{"compound": "gaseous Rh(OH)2Cl", "method": "r²SCAN-D4//ωB97X-D3(BJ)", "E(triplet) − E(singlet) [kJ mol⁻¹]": 6.5}